- Sc₃CuO₆ (P1̄): LDA+U average electron effective mass 1.40 m_e
- TlInSe (P2₁/m): HSE06 hybrid DFT volume per atom 31.5 Å3/atom
- WPt (Pmma): mBEEF calculated bandgap energy 0.00 eV
- TaTi3Au2 (Amm2): HSE06 hybrid DFT volume per atom 17.1 Å3/atom
- Ni₂Ag₅ (C2/m): DFT (PBEsol) volume per atom 14.8 Å3/atom
- Nb₈Sn (Fmmm): r2SCAN meta-GGA crystallographic density Dx 8.649 g cm⁻³, mean nearest-neighbour (NN) spacing 2.838 Å, lattice parameter a 4.689 Å, lattice parameter b 9.916 Å, c 14.24 Å, avg. NN distance at the Sn site (14 neighbors) 3.071 Å
- CdSnBi₂ (I4̄2d): PET-OMAD-S (machine-learned potential) second-order elastic constant C44 15.05 GPa, isotropic Poisson ratio (VRH) 0.359, polycrystalline longitudinal sound velocity 2.649 km s⁻¹, polycrystalline shear wave velocity 1.243 km s⁻¹, Debye temperature derived from elastic moduli 124.5 K
- CdPd₅As (P4/mmm): HSEsol density of electronic states g(E) within roughly 0.2 eV on either side of the Fermi level 0.247 states/eV per atom
- K2MgGeTe4 (I-42m): TM calculated bandgap energy 0.76 eV
- Ga2Al3P2N3 (R3m): PET-MAD-S 1.6 (machine-learned potential) volume per atom 14.2 Å3/atom
- Bi2S2Te (C2/m), -1.5% uniaxial strain along [100]: rev-vdW-DF2 lowest Γ-point phonon frequency excluding acoustic modes (imaginary reported as negative) 46.55 cm⁻¹
- NbVW (P3̄m1), sheared by +1.8% between the [0001] and [11̄00] axes: HSE06 hybrid DFT lowest Γ-point phonon frequency excluding acoustic modes (imaginary reported as negative) 131.7 cm⁻¹
- Y₂Rh₃Si (R3̄m): PET-OMat-S (machine-learned potential) volume per atom 17.5 Å3/atom
- KRbZnSe₂ (Ima2): N12 bulk elastic modulus 20 GPa
- ordered Cd₀.₅Zn₀.₅Te (Pmm2): HSE06 hybrid DFT calculated direct gap Eg,dir 1.732 eV
- In3Te2S2 (C2/m): HISS calculated bandgap energy 0.00 eV
- Mo₂CoPt₅ (Amm2): DFT (PBEsol) E_mix (ref. MoCo₃ and MoPt₃, both P63/mmc) 22.10 meV per atom, isotropic Poisson ratio (VRH) 0.335, polycrystalline longitudinal sound velocity 4.943 km s⁻¹, polycrystalline shear wave velocity 2.466 km s⁻¹, Debye temperature derived from elastic moduli 338.1 K
- V₂CAl (R3̄m): SevenNet-0 (machine-learned potential) bulk elastic modulus 171 GPa; vs observed: V2CAl (MAX 211): bulk modulus = 201 GPa (anvil cell compression)
- YCuOS (P4/nmm), 5 GPa: r2SCAN meta-GGA lattice parameter a 3.766 Å, c 8.155 Å, crystallographic density Dx 5.758 g cm⁻³, mean nearest-neighbour (NN) spacing 2.284 Å
- Ca₂ScWO₆ (C2/m): DFT (PBEsol) volume per atom 12.0 Å3/atom
- ScAuF₄ (P4/mmm): DFT (PBEsol) calculated bandgap energy 0.74 eV
- IrPtSn₄ (P4/mmm): DFT (PBEsol) (remark: doubtful) Drude plasma frequency for light polarized along c 4.830 eV
- Mg₂HfIn (C2/m): DFT (PBEsol) density of electronic states g(E) within roughly 0.4 eV on either side of the Fermi level 0.437 states/eV per atom
- Ag4Sc (I4/m): optPBE-vdW density of electronic states g(E) within roughly 0.2 eV on either side of the Fermi level 0.391 states/eV per atom